DFT results

* TeSe2 (C2/m), sheet, 3 layers: evGW0@r2SCAN calculated minimum vertical band gap 1.861 eV
* MgCd3Se3Te (P3m1), (11-20) surface, 8.7 Å film: HSE06 calculated minimum vertical band gap 2.416 eV
* MgHg4SeTe4 (Imm2), (010) surface, 9.1 Å film: N12-SX (remark: doubtful: the cells may differ in a second way, such as a distortion that only some of them made, so their differences needn't come from the stated change) calculated minimum vertical band gap 1.239 eV
* tungsten molybdenum selenide (WMo4Se10) (Cm, No. 8), two-dimensional (2D) nanosheet, 1L: HSE06+D3(BJ) calculated minimum vertical band gap 1.917 eV, hole eff. mass (directional harmonic avg.) 0.502 m0 [experiment: bulk Mo0.8W0.2Se2 (alloy, P63/mmc): smallest direct gap = 1.55 eV (single crystal, 300 K, A exciton transition energy, exciton binding not added, piezoreflectance)]
* Ca2Au2AsSb (P3m1, No. 156), (11-20) surface plane, d_slab = 9.0 Å: HSE06 calculated minimum vertical band gap 1.692 eV
* CdHg2S3 (Imm2), (100) surface, 12.4 Å film: HISS calculated minimum vertical band gap 1.929 eV
* CsRbLa2O4 (P-6m2), (11-20) surface, 3.7 Å film: r2SCAN+D4 calculated minimum vertical band gap 2.418 eV
* sodium palladium hydride (Na2PdH6) (Fm-3m, No. 225), (111) surface plane, d_slab = 8.3 Å: HSE12s calculated minimum vertical band gap 4.459 eV
* Ca3SiO4Br2 (P-1, No. 2): r2SCAN calculated minimum vertical band gap 5.160 eV
* copper bismuth sulfide (CuBiS2) (Fdd2, No. 43): HSE06 calculated minimum vertical band gap 1.107 eV [experiment: CuBiS2 (Pnma): band gap = 1.65 eV]
* orthorhombic indium tungstate: AM05 calculated minimum vertical band gap 4.155 eV
* magnesium sesquicarbide (C2/m, No. 12): HSE06 calculated minimum vertical band gap 3.123 eV
* calcium platinum hydride (CaPtH4) (Immm, No. 71), (110) surface plane, d_slab = 12.0 Å: HSE06 calculated minimum vertical band gap 3.155 eV
* InAlSbAs (P3m1): HSE06 calculated minimum vertical band gap 0.651 eV
* Cd2ZnS2Te (Imm2, No. 44), (100) surface plane, d_slab = 6.2 Å: sX-LDA (remark: doubtful: the cells may differ in a second way, such as a distortion that only some of them made, so their differences needn't come from the stated change) calculated minimum vertical band gap 2.000 eV
* silver indium sulfide (Pmn2_1, No. 31), (100) surface plane, d_slab = 8.2 Å: BEEF-vdW calculated minimum vertical band gap 1.304 eV [experiment: bulk AgInS2 (chalcopyrite, I-42d): band gap = 1.87 eV (300 K)]